When the band of the O-H stretch of hydrogen-bonded OH bonded to Si (the 2nd highest in wavenumber of 3 such; one mode per cell) at the reacting site after the step O-SiMe3* + Sn(NMe2)4 → O-Sn(NMe2)3* + SiMe3(NMe2) (earlier: SiMe3(NMe2) binds at O-H and loses NMe2 as HNMe2) on OH-terminated α-cristobalite SiO2(101) with 4.9 single Si-OH groups per nm² (A_cell = 1.6 nm²) is calculated with rev-vdW-DF2 (remark: not checked against measurements; the product may have lower forms), the infrared intensity per cell for polarization perpendicular to the surface is 290 km/mol.